Computed values

When Zn₃CdCl₆Br₂ (P3m1) is calculated with PBE+D3, the effective mass of electrons is 0.36 mₑ.
We ran mBJ on Sr₂HfTiO₆ (I4/m) (remark: doubtful) and found that its effective mass of electrons is 1.12 mₑ.